| Crystal | Space group | System | Functional | Remark | ΔE<sub>f</sub> [eV atom⁻¹] | experiment |
|---|---|---|---|---|---|---|
| Ir2Sb | Fm-3m | - | DFT-PBE | - | 0.36 | - |
| NaAgCl2 | P-3m1 | - | DFT (LDA) | - | -1.27 | - |
| BaSc2ZrO6 | P21/c | - | MACE-MPA-0 (machine-learned potential) | - | -3.32 | - |
| ordered Hf<sub>0.25</sub>Zr<sub>0.25</sub>Ti<sub>0.5</sub>O<sub>2</sub> | C222 | - | DFT-PBEsol | doubtful: it includes the strain energy of another functional's geometry | -3.28 | - |
| Cd<sub>3</sub>Se<sub>2</sub>Te | P-3m1 | - | MS2 | doubtful: it includes the strain energy of another functional's geometry | -0.40 | - |
| magnesium zinc oxide MgZn<sub>5</sub>O<sub>6</sub> | Cm | - | SevenNet-0 (machine-learned potential) | - | -1.67 | - |
| intermetallic AuSn<sub>3</sub> | I4/mmm | - | DFT-PBEsol | - | 0.01 | - |
| NbAg5Sn2 | Pmm2 | - | DFT (r2SCAN) | - | 0.15 | - |
| In<sub>4</sub>Al<sub>2</sub>P<sub>3</sub>Sb<sub>3</sub> | P3m1 | - | PET-OMAD-S (machine-learned potential) | - | -0.14 | - |
| gold antimonide AuSb | - | freestanding sheet | DFT-PBE | - | 0.26 | - |
| titanium molybdenum platinum silicide Ti<sub>2</sub>MoPtSi<sub>4</sub> | Pm | - | PET-MAD-S 1.6 (machine-learned potential) | - | -0.49 | - |
| Lu3Ru2 | P63/m | - | DFT (r2SCAN) | - | -0.33 | - |
| SnSi<sub>2</sub>Ge<sub>3</sub> | P3m1 | - | DFT-PBE | - | 0.10 | - |
| cubic perovskite SrTiO<sub>3</sub> | - | - | TPSS | doubtful: it includes the strain energy of another functional's geometry | -3.23 | formation enthalpy = -1672.4 kJ/mol, or -3.4666 eV/atom (298 K) |
| SbGa<sub>3</sub>P<sub>3</sub>As | Cm | - | optB88-vdW | - | -0.11 | - |
| scandium calcium tin oxide Sc<sub>2</sub>CaSnO<sub>6</sub> | R3 | - | DFT-PBE | - | -2.86 | - |
| HfTaCSi | R3m | - | SevenNet-l3i5 (machine-learned potential) | - | -0.70 | - |
| GaB2N2As | P3m1 | - | DFT (LDA) | doubtful: it includes the strain energy of another functional's geometry | -0.40 | - |
| lanthanum indium boride La<sub>3</sub>InB | Pm-3m | - | PET-OMat-S (machine-learned potential) | - | -0.18 | - |
| CuBr | - | sheet | DFT (LDA) | - | -0.40 | - |
| InYAs2N4 | P-4m2 | - | AM05 | doubtful: it includes the strain energy of another functional's geometry | -0.17 | - |
| intermetallic CoCu | I4<sub>1</sub>/amd | - | MACE-MPA-0 (machine-learned potential) | - | 0.15 | - |
| intermetallic Pt<sub>3</sub>Zn<sub>3</sub>In<sub>2</sub> | Pmm2 | - | PET-OMAD-S (machine-learned potential) | - | -0.32 | - |
| Ge<sub>4</sub>Bi<sub>3</sub>SbTe<sub>10</sub> | Pm | - | DFT (r2SCAN) | doubtful | -0.10 | - |